Calculated properties

We ran r2SCAN+D3(BJ) on monoclinic Na2CdSiSe3S (No. 8) (remark: doubtful: it includes the strain energy of another functional's geometry) and found that its formation energy from the elements is -0.98 eV atom⁻¹.

When hexagonal ScNb2B6 (No. 191) is calculated with HSE06 hybrid DFT, the density of states within about 0.2 eV of the Fermi energy is 0.188 states/eV per atom.

When the (110) surface of Ba3MgAg2 (P4/mmm) (8.6 Å film) is calculated with HISS (remark: doubtful), the density of states within about 0.2 eV of the Fermi energy is 0.879 states/eV per atom.

We ran r2SCAN+rVV10 on Ti substituting for Hf in BaHfN2 (P4/nmm) (1 in 8) and found that its ΔE_sub is 0.29 eV.

When trigonal CdAt2 (No. 164) is calculated with rev-vdW-DF2, the average electron effective mass is 0.11 m_e.

We ran DFT (PBEsol) on orthorhombic hafnium germanate (No. 18) and found that its polycrystalline transverse sound velocity is 3.142 km s⁻¹ and its elastic-constant Debye temperature TD is 477.1 K.

When ZrSnPtS6 (Cm) is calculated with DFT-LDA, the theoretical bandgap is 1.03 eV.

When Cd2OSe (Cmc21) is calculated with HSE06 hybrid DFT (remark: doubtful), the theoretical bandgap is 0.34 eV.

We ran DFT (PBEsol) on neutral Ag_Pt in tetragonal ScPt2Ag (No. 139) (pure-element reservoirs, 32-atom supercell) and found that its formation energy E_f is 0.90 eV.

We ran MVS on tetragonal Nb2Pt9Au (No. 123) and found that its density of states within about 0.4 eV of the Fermi energy is 0.449 states/eV per atom.

We ran DFT (PBEsol) on Ti_Y (17-fold site) in monoclinic Y3Ag3Ga8 (No. 12) (substitution level 1/6) and found that its ΔE_sub is 2.03 eV.

When hexagonal LaScNi4 (No. 191) is calculated with PET-OMat-S (machine-learned potential), the C44 is 22.63 GPa, the Γ-point frequency of the computational cell's topmost phonon branch is 250.0 cm-1, the isotropic Poisson ratio (VRH) is 0.389, the longitudinal sound velocity vl (polycrystalline) is 4.318 km s⁻¹, the polycrystalline transverse sound velocity is 1.842 km s⁻¹ and the elastic-constant Debye temperature TD is 241.4 K.

When neutral H_i in monoclinic MgZrTa2O8 (No. 3) (pure-element reservoirs, 24-atom supercell) is calculated with r2SCAN+D3(BJ), the formation energy E_f is 1.95 eV.

When trigonal LiRhS2(10-10) surface (No. 164) (d_slab = 12.4 Å) is calculated with HSE06 hybrid DFT, the theoretical bandgap is 1.12 eV.

We ran HSEsol on triclinic ReSeTe (No. 2) and found that its theoretical bandgap is 1.17 eV.

When rhombohedral holmium oxyfluoride is calculated with DFT (PBEsol), the highest spin magnetic moment among all atomic sites is 3.863 μB.